Simulation summary

| Compound | Symmetry | Theory | Result |
|---|---|---|---|
| Y6Fe2Ge | Immm | r²SCAN | states at the Fermi level 0.52 per eV per atom |
| K2Ca4Si8O21 | P-1 | r²SCAN | nearest neighbours (Si–O) 1.57 Å; nearest neighbours (Ca–O) 2.24 Å; nearest neighbours (K–O) 2.61 Å |